[r2SCAN meta-GGA] ZnRuY2C (space group P4/mmm), +2% biaxial strain in the (100) plane: cell parameter along the c axis = 3.948 Å, density = 6.031 g/cm^3, mean NN distance = 2.417 Å, shortest C–neighbor distance in the first coordination shell = 1.974 Å, largest C–ligand distance in the first coordination shell = 1.974 Å, lattice strain perpendicular to the (100) planes = -0.653 %
[BEEF-vdW] Fe5Al4Si (space group P4/mmm) (remark: doubtful: it includes the strain energy of another functional's geometry): formation energy = -0.37 eV per atom